Calculated properties

Q: What does r²SCAN+rVV10 give for a full inhibitor layer of acetone (bound by acetone → C3H5O* + ½ H2) on bare W(110) (1.48 nm² cell, 4.7 molecules per nm²)?
A: The work function Φ is 3.32 eV.

Task: estimate the r²SCAN+rVV10 result for pseudomorphic Au on V(100) (3 monolayers) (remark: the slab's magnetism may be an artefact).
Answer: Φ 5.12 eV, shortest interfacial bond length to substrate V 2.69 angstrom, QTAIM (Bader) charge per atom of the first layer -0.59 e, abs(μ_spin) per atom (Hirshfeld, top layer) 0.00 Bohr magnetons and d-band center of the top layer relative to the Fermi level -3.47 eV